DFT results

Within r2SCAN, the neutral V_Se defect in a sheet of Se1 Te1 Zr1 (calculated in a cell of 36 atoms) (remark: doubtful) is found to have a workfunction of 4.82 eV.

Within HSE06, the (101) surface of Cu2SiSe4 in I-42m (9.5 Å film) is found to have a workfunction of 5.85 eV.